Computed values

[DFT-r2SCAN] NiAuSnSb in P3m1, No. 156, substitutional Ga on the Sn site, site fraction 1/9: ΔE_sub = -0.1 eV
[r²SCAN+rVV10] VRuFePt in Pmmm, No. 47, substitutional Pd on the Pt site, site fraction 1/8 (remark: doubtful: it includes the strain energy of another functional's geometry): ΔE_sub = 0.7 eV
[DFT-r2SCAN] Zr2Zn3 in Cmcm, (001) surface, 8.4 Å film: density of states within about 0.2 eV of the Fermi energy = 1.120 states/eV per atom
[vdW-DF3-opt2] TiNb₁₂Al₃ in Pmmm, No. 47, neutral Al-on-Nb antisite (site 4 of 5), 32 atoms per supercell: density of states within about 0.4 eV of the Fermi energy = 1.045 states/eV per atom
[TASK] Ruddlesden-Popper Ba2ZrO4 in I4/mmm: theoretical maximum bandgap in the neighbourhood of the Fermi energy = 4.237 eV, theoretical highest occupied to lowest unoccupied eigenvalue gap = 4.237 eV
[HSE03] L12 TaCo3 in Pm-3m, Be substituting for Co, 16.7% Be: density of states within about 0.4 eV of the Fermi energy = 0.305 states/eV per atom
[r²SCAN+rVV10] RhNi₃Si₂(0 1 0) in Pmc2₁, No. 26, 20.7 Å thick film: vacuum work function = 4.7 eV
[HSE06+SOC] ordered K₀.₄Li₀.₆I in C2/m, No. 12: theoretical maximum bandgap in the neighbourhood of the Fermi energy = 4.630 eV, theoretical highest occupied to lowest unoccupied eigenvalue gap = 4.630 eV